Q: What does DFT (PBE) give for BaTiO3 (space group C2221)?
A: The lattice constant a is 5.852 Å, the lattice constant b is 10.01 Å, the lattice constant c is 14.14 Å, the density is 5.610 g/cm³, the mean distance to the nearest neighbour is 2.086 Å and the shortest distance from O to its first shell of neighbours is 1.856 Å.
When BaTiO3 (phase not stated) is measured, the density is 5.9 g/cm³ (described as isotropic).